Simulation summary

Q: What does HISS give for N on O's site in amorphous InGaZnO4 (at an O site originally bonded to Ga at 1.83 Å, Zn at 1.93 Å, Zn at 1.96 Å) (remark: a learned potential made the glass; not checked against measurements, and a related check on crystals missed; a single hole may be bound too weakly; one site in one model; includes a lasting rearrangement of the glass)?
A: The effective two-electron correlation energy (U_eff) is 1.27 eV.